r2SCAN+rVV10 predicts that GaSb in Pbam has a magnetization M of 0.00 μB/atom.

PBEsol gives wurtzite BeO in P63mc a magnetization M of 0.00 μB/atom.